DFT results

Crystal	Space group	System	Method	Remark	Result
W on Mo's site beside a vacancy of S in free-standing monolayer 2H-MoS2	-	-	DFT-HSE06	such values missed their lab check	ε(1+/0) − Ev -0.20 eV; Ec − ε(1+/0) 2.42 eV; vacuum-referenced (+1/0) charge transition level -6.57 eV; ε(0/1-) − Ev 1.79 eV; Ec − ε(0/1-) 0.44 eV; vacuum-referenced (0/-1) charge transition level -4.59 eV
HfZrO4	P-1	C on Hf's site, an ordered alloy	DD-RSH-CAM	-	ε(0/2-) − Ev 5.50 eV; Ec − ε(0/2-) 1.02 eV
boron nitride	F4̄3m	O(N)-Vac(B), in its lowest form at each charge	DFT-r2SCAN	not checked against measurements	ε(1-/2-) − Ev 2.38 eV; pressure coefficient of ε(-1/-2) − EV 6 meV/GPa; pressure dependence of the (-1/-2) level depth below EC, d(EC − ET)/dP -3 meV/GPa
monoclinic hafnium dioxide	P2₁/c	Nᵢ, net spin 0 μB at charge +3 and 1 μB at charge +2	HISS	this method missed its lab check	ε(3+/2+) − Ev 1.29 eV; Ec − ε(3+/2+) 5.29 eV
tellurantimony (antimony tritelluride)	-	P(Te), on the 6c site with 3 Sb neighbours at a mean 3.00 Å	DD-RSH-CAM + a hydrogenic model with r²SCAN's band mass	an unsure finite-size correction; spin-orbit coupling matters here, and is left out; this method missed its lab check	ε(0/1-) − Ev 0.00 eV; Ec − ε(0/1-) 0.28 eV
4H-carborundum	-	Ni(Si), on the hexagonal site of Si, net spin 2 μB at charge 0 and 3 μB at charge -1	DFT-HSE06	-	ε(0/1-) − Ev 0.83 eV; Ec − ε(0/1-) 2.31 eV
SH substituting for Se in freestanding single-layer InSe	-	-	DFT-HSE06	depends on the cell's size; one charge is never the lowest in HSE06 (negative U); such values missed their lab check	ε(0/1-) − Ev 1.48 eV; Ec − ε(0/1-) 0.78 eV; vacuum-referenced (0/-1) charge transition level -4.95 eV
vanadium on Zr's site in free-standing monolayer 1T-ZrSe2	-	-	DFT-HSE06	depends on the cell's size; the carrier is lower when delocalised; such values missed their lab check	ε(2+/1+) − Ev -0.26 eV; Ec − ε(2+/1+) 1.47 eV; vacuum-referenced (+2/+1) charge transition level -6.44 eV; ε(1+/0) − Ev -0.24 eV; Ec − ε(1+/0) 1.45 eV; vacuum-referenced (+1/0) charge transition level -6.42 eV
monoclinic gallia	-	Li(Ga)-Li(Ga), in its lowest form at each charge	DFT-HSE06	the pair may not be bound; its two charges lie on unlike sites or axes; not checked against measurements	ε(1-/3-) − Ev 2.18 eV; pressure coefficient of ε(-1/-3) − EV -2 meV/GPa; pressure dependence of the (-1/-3) level depth below EC, d(EC − ET)/dP 49 meV/GPa
Si on S's site in free-standing monolayer 1T-SnS2	-	-	r²SCAN+rVV10	such values missed their lab check	ε(1-/2-) − Ev 2.48 eV; Ec − ε(1-/2-) -0.53 eV; vacuum-referenced (-1/-2) charge transition level -4.63 eV
zinc-blende indium(III) phosphide	F4̄3m	Re(In)	r²SCAN+rVV10 with HSE06 band edges	spin-orbit coupling matters here, and is left out; less sure for a partly filled d or f shell	ε(1+/0) − Ev 0.55 eV; Ec − ε(1+/0) 0.87 eV
hexagonal molybdenum(IV) telluride	-	P(Mo)	DFT-HSE06	this method missed its lab check	ε(1+/0) − Ev 0.17 eV; Ec − ε(1+/0) 1.04 eV; ε(0/1-) − Ev 0.64 eV; Ec − ε(0/1-) 0.57 eV
zinc-blende Si₀.₅Ge₀.₅	-	P(Ge)-P(Si), an ordered alloy, in its lowest form at each charge	DD-r²SCAN	not checked against measurements	ε(1+/0) − Ev 0.49 eV; pressure coefficient of ε(+1/0) − EV 8 meV/GPa; pressure dependence of the (+1/0) level depth below EC, d(EC − ET)/dP -25 meV/GPa
F_ad on free-standing monolayer PdS₂ (pentagonal)	-	-	r²SCAN+rVV10+SOC	such values missed their lab check	ε(1+/0) − Ev 0.25 eV; Ec − ε(1+/0) 1.16 eV; vacuum-referenced (+1/0) charge transition level -5.49 eV; ε(0/1-) − Ev 0.97 eV; Ec − ε(0/1-) 0.44 eV; vacuum-referenced (0/-1) charge transition level -4.77 eV
cubic indium sesquioxide	-	Si(In)-Oᵢ, in its lowest form at each charge	DD-r²SCAN	not checked against measurements	ε(2+/1+) − Ev 1.01 eV; pressure coefficient of ε(+2/+1) − EV -6 meV/GPa; pressure dependence of the (+2/+1) level depth below EC, d(EC − ET)/dP 41 meV/GPa
B-niobia	-	C(O), on the 8f site with 2 Nb neighbours at a mean 1.94 Å	DFT-HSE06	a charge may not be stable; the host's gap is unsure	ε(4+/1+) − Ev 3.31 eV; Ec − ε(4+/1+) 0.87 eV